At the DFT (r2SCAN) level, the (110) surface plane of tetragonal TaTiC2 (space group P4/mmm, tetragonal) (8.8 Å thick film) shows a density of states within about 0.2 eV of the Fermi energy of 0.215 states/eV per atom.

According to DFT-PBEsol, the (10-10) surface plane of hexagonal Sc2In (space group P63/mmc, hexagonal) (13.0 Å thick film) has a density of states within about 0.2 eV of the Fermi energy of 1.037 states/eV per atom.

According to revPBE, the (110) surface plane of CsCl-type YAu (5.1 Å thick film) has a density of states within about 0.2 eV of the Fermi energy of 0.971 states/eV per atom.

According to PBE+D3(BJ), the (001) surface plane of cuprostibite (Cu2Sb) (18.5 Å thick film) (remark: doubtful) has a density of states within about 0.2 eV of the Fermi energy of 0.382 states/eV per atom.

At the DFT-PBEsol level, a (111) slab of Sc3Al (ca. 10 Å thick) shows a density of states within about 0.2 eV of the Fermi energy of 1.544 states/eV per atom.

According to DFT-PBEsol, tetragonal SrFe2As2 (space group I4/mmm, tetragonal) (remark: doubtful) has a density of states within about 0.2 eV of the Fermi energy of 0.655 states/eV per atom.

At the DFT-PBEsol level, the (110) surface plane of orthorhombic CoNiB (space group Fmmm, orthorhombic) (7.1 Å thick film) shows a density of states within about 0.2 eV of the Fermi energy of 0.994 states/eV per atom, a spin polarisation of the electronic states near the Fermi level of -42.05 % and a largest on-site spin moment of 1.185 Bohr magnetons.

At the DFT (r2SCAN) level, the (001) surface plane of orthorhombic W2MoSi6 (space group Immm, orthorhombic) (14.5 Å thick film) shows a density of states within about 0.2 eV of the Fermi energy of 0.409 states/eV per atom.

According to DFT (LDA), a (001) film of Pd (about 10 Å thick, with Co for the outermost Pd) has a density of states within about 0.2 eV of the Fermi energy of 1.452 states/eV per atom, a spin polarisation of the electronic states near the Fermi level of -74.10 % and a largest on-site spin moment of 2.051 Bohr magnetons.

At the DFT-PBEsol level, the (11-20) surface of HfZrCN (space group R3m) (9.7 Å film) shows a density of states within about 0.2 eV of the Fermi energy of 0.381 states/eV per atom.

At the vdW-DF-cx level, the (100) surface of RuCuAl4 (space group I422) (9.0 Å film) shows a density of states within about 0.2 eV of the Fermi energy of 0.572 states/eV per atom.

At the DFT-PBE level, the (100) surface plane of orthorhombic PdNiGeSi (space group Pmn21, orthorhombic) (5.0 Å thick film) shows a density of states within about 0.2 eV of the Fermi energy of 0.368 states/eV per atom.